{"compound": "acid hydrolysis of the Ta–O bond in the Ta2O5 cluster model TaO(OH)2-OTaO(OH)2 by aqueous H3O⁺", "system": "extra explicit H2O: 3, etchant: 1 mol/L, reaction type: hydrolysis", "method": "ωB97M-V/C-PCM//B3LYP-D4", "remark": "this method missed its lab check; the metal has fewer neighbors than in many solids, so may react far more easily than its film; the metal may hold too few waters; ωB97M-V's barriers on metals are below measured ones; forms with a further bridge, which can be much lower, were left out", "free energy of activation ΔG_act (25 °C, max. rise from reactants or any prior minimum) [kJ mol⁻¹]": 110.3, "log10(k_Eyring/s⁻¹) per bond at 25 °C with 1 mol/L etchant": -6.5}
{"compound": "the aqueous cleavage of the Si-N bond of Si(SiH3)(NH2)2-NHSiH3 (a cluster model of silicon-rich nitride) by HF", "system": "3 further explicit waters, etchant at 1 mol/L, an alternative to the lowest path found, associative path", "method": "ωB97M-V/C-PCM//B3LYP-D4", "remark": "this method missed its lab check; ωB97M-V's Si-N barriers are far below those from measured etch rates", "free energy of activation ΔG_act (25 °C, max. rise from reactants or any prior minimum) [kJ mol⁻¹]": 81.3}
{"compound": "aqueous-phase B–O bond scission by H2O, assisted by H3PO4, in the B(OH)2–OSi(OH)3 cluster model of borosilicate glass", "system": "explicit solvation by 3 further H2O, 1 mol dm⁻³ etchant, associative mechanism as an alternative to the lowest route found", "method": "r2SCAN-D4/SMD//B3LYP-D4", "remark": "this method missed its lab check", "free energy of activation ΔG_act (25 °C, max. rise from reactants or any prior minimum) [kJ mol⁻¹]": 44.8}
{"compound": "wet-etch reaction in which HF in water breaks the Si-Si bond of silicon modeled as a SiH(SiH3)2-SiH3 cluster", "system": "1 M etchant, +3 explicit H2O, direct reaction, no adduct formed", "method": "r2SCAN-D4/SMD//B3LYP-D4", "remark": "this method missed its lab check", "free energy of activation ΔG_act (25 °C, max. rise from reactants or any prior minimum) [kJ mol⁻¹]": 120.8, "log10(k_Eyring/s⁻¹) per bond at 25 °C with 1 mol/L etchant": -8.4}
{"compound": "aqueous cleavage of the Si-O bond of Si(CH3)-O at a corner of the cage Si4O6, whose other corners bear H (a cluster model of a low-k organosilicate) by acid hydrolysis with H3O⁺", "system": "1 M etchant, +3 explicit H2O, direct reaction, no adduct formed", "method": "r2SCAN-D4/SMD//B3LYP-D4", "remark": "this method missed its lab check; probably too high, as the hydronium must stay beside the bond", "free energy of activation ΔG_act (25 °C, max. rise from reactants or any prior minimum) [kJ mol⁻¹]": 73.9, "log10(k_Eyring/s⁻¹) per bond at 25 °C with 1 mol/L etchant": -0.1}
{"compound": "cleavage of the Ge–Si bond by aqueous OH⁻ in the Ge(SiH3)2(OH)-SiH3 cluster model of SiGe", "system": "1 M etchant, +3 explicit H2O, direct reaction, no adduct formed", "method": "PBE0-D3(BJ)/SMD//B3LYP-D4", "remark": "this method missed its lab check; ωB97M-V's barriers for Ge and SiGe are far above those from measured etch rates", "free energy of activation ΔG_act (25 °C, max. rise from reactants or any prior minimum) [kJ mol⁻¹]": 92.4, "log10(k_Eyring/s⁻¹) per bond at 25 °C with 1 mol/L etchant": -3.4}
{"compound": "reaction of H3PO4 with the arsenic-doped oxide model cluster SiF3-OAs(OH)2 in water that breaks the Si–O bond", "system": "explicit solvation by 3 further H2O, 1 mol dm⁻³ etchant, associative mechanism as an alternative to the lowest route found", "method": "ωB97M-V/SMD//B3LYP-D4", "remark": "this method missed its lab check", "free energy of activation ΔG_act (25 °C, max. rise from reactants or any prior minimum) [kJ mol⁻¹]": 65.0}
{"compound": "the aqueous cleavage of the Si-O bond of Si(OH)3-OAl(OH)3⁻ (a cluster model of a silicate of Al) by water (helped by H3PO4)", "system": "3 further explicit waters, etchant at 1 mol/L, associative path", "method": "r2SCAN-D4/SMD//B3LYP-D4", "remark": "this method missed its lab check; the metal has fewer neighbors than in many solids, so may react far more easily than its film; the metal may hold too few waters; forms with a further bridge, which can be much lower, were left out", "free energy of activation ΔG_act (25 °C, max. rise from reactants or any prior minimum) [kJ mol⁻¹]": 78.8, "log10(k_Eyring/s⁻¹) per bond at 25 °C with 1 mol/L etchant": -1.0}